crystal; system; method; remark; result
decomposition of adsorbed RhCl(CO)2 to adsorbed RhCl(CO) and adsorbed CO on Rh(211) with 11.2 preadsorbed H atoms per nm²; 1.07 nm² of surface per periodic cell; rev-vdW-DF2; "this method missed its lab check on clean surfaces' barriers; the barrier may be too high, as the path starts above the reactants' lowest state"; "activation barrier from the adsorbed reactant 0.30 eV; energy of the transition state less that on the clean surface, both relative to the gas 0.86 eV"
reaction Ru(EtCp)(dmpd)* → Ru(dmpd)* + (EtCp)* on Ru(10-15) precovered with 1.2 (EtCp) per nm²; 1.69 nm² cell, dmpd: 2,4-dimethylpentadienyl; rev-vdW-DF2; "this method missed its lab check on clean surfaces' barriers; the barrier may be far too high, as the path may not begin at the reactant's lowest pose; the saddle is mainly another motion than the bond's breaking"; "activation barrier from the adsorbed reactant 1.08 eV; energy of the transition state relative to the gas-phase reactant -2.69 eV"
reaction Co(EtCp)2* → Co(cyclo[C(CHCH3)CHCHCHCH])(EtCp)* + H* on Si-terminated CoSi2(111) precovered with 4.0 CH3 per nm²; 1.49 nm² of surface per periodic cell; RPBE//rev-vdW-DF2; "includes a transfer of charge that depends on the cell, and is probably overstated; the reactant is unbound in this method, so this means little"; activation barrier from the adsorbed reactant 1.20 eV
NH3* → NH2* + H* on Mo(321) precovered with 1.2 C6H6/nm²; 1.67 nm² of surface per periodic cell; r²SCAN+rVV10//rev-vdW-DF2; the same calculation in rev-vdW-DF2 missed its lab check on clean surfaces' barriers; "activation barrier from the adsorbed reactant 0.56 eV; reverse activation barrier from the separately adsorbed products 2.15 eV"
decomposition of an adsorbed EtCp ligand to adsorbed cyclo[C(CH2CH2)CHCHCHCH] and adsorbed H on Ir(100); -; optB88-vdW//rev-vdW-DF2; the same calculation in rev-vdW-DF2 missed its lab check; activation barrier from the adsorbed reactant 0.55 eV
dissociation of adsorbed Al(CH3CH(CH2)CH3)Cl into adsorbed Al(CH3CH(CH2)CH3) and adsorbed Cl on the Al-terminated NiAl(100) surface; -; RPBE//rev-vdW-DF2; -; activation barrier from the adsorbed reactant 0.07 eV
reaction Al(CH3CH(CH2)CH3)3* → Al(CH3CH(CH2)CH3)2* + CH3CH(CH2)CH3* on Al/Cu-terminated θ-CuAl2(101); -; RPBE//rev-vdW-DF2; the reactant is unbound in this method, so this means little; activation barrier from the adsorbed reactant 0.21 eV
iodine loss from adsorbed MoO2I2 (MoO2I2* → MoO2I* + I*) on the Mo/Si-terminated (110) slab of tetragonal MoSi2; -; RPBE//rev-vdW-DF2; it probably has a faster way to split; "activation barrier from the adsorbed reactant 0.11 eV; energy of the transition state relative to the gas-phase reactant -2.36 eV"
Al(C2H5)I2(ads) → Al(C2H5)I(ads) + I(ads) on Al/Cu-terminated η2-CuAl(001) in the b < c < a axis setting; -; r²SCAN+rVV10//rev-vdW-DF2; the same calculation in rev-vdW-DF2 missed its lab check; "activation barrier from the adsorbed reactant 0.35 eV; energy of the transition state relative to the gas-phase reactant -2.08 eV"
CH3C(CH2)O* → CH3C(CH)O* + H* on W(110); -; optB88-vdW//rev-vdW-DF2; the same calculation in rev-vdW-DF2 missed its lab check; activation barrier from the adsorbed reactant 0.45 eV
AlH(CH3)2(a) → Al(CH3)2(a) + H(a) on RuAl(110)-Al/Ru; -; RPBE//rev-vdW-DF2; it probably has a faster way to split; "activation barrier from the adsorbed reactant 0.23 eV; energy of the transition state relative to the gas-phase reactant -1.75 eV"
reaction Co(iPr-amd)2* → Co(CH3CH(CH3)NC(CH3)NC(CH3)CH3)(iPr-amd)* + H* on Co/Si-terminated CoSi(100) precovered with 10.2 H per nm²; 1.56 nm² cell, iPr-amd: N,N'-diisopropylacetamidinate; r²SCAN+rVV10//rev-vdW-DF2; "the same calculation in rev-vdW-DF2 missed its lab check on clean surfaces' barriers; the energy of spin polarization is rev-vdW-DF2's; close to its periodic image, so may depend on the cell's size; the barrier may be far too high, as the path may not begin at the reactant's lowest pose; the slab's lower magnetic state isn't used; may be bound too weakly, as this method favours another spin"; activation barrier from the adsorbed reactant 0.97 eV
reaction NiCp(NO)* → Ni(Cp)* + NO* on Ni-terminated δ-Ni2Si(100) (axes b < a < c) precovered with 5.7 CH3 per nm²; 1.05 nm² of surface per periodic cell; optB88-vdW//rev-vdW-DF2; "the same calculation in rev-vdW-DF2 missed its lab check on clean surfaces' barriers; the layer rearranges into a higher form than its reference, and a lower one may exist; DFT didn't follow the whole path"; "activation barrier from the adsorbed reactant 0.78 eV; energy of the transition state relative to the gas-phase reactant -0.95 eV"
the reaction Pt(CH3)3(Cp)* → Pt(CH2)(CH3)2(Cp)* + H* on Si-terminated PtSi(011) (axes b < a < c) precovered with 5.7 Cl per nm²; 1.58 nm² cell; RPBE//rev-vdW-DF2; "the surface itself rearranges; the layer rearranges into a higher form than its reference, and a lower one may exist; the reactant is unbound in this method, so this means little"; activation barrier from the adsorbed reactant 3.91 eV
reaction Zr(C2H5)Cp2Cl* → Zr(C2H4)Cp2Cl* + H* on Al-terminated D023-ZrAl3(110); -; rev-vdW-DF2; this method missed its lab check; activation barrier from the adsorbed reactant 0.95 eV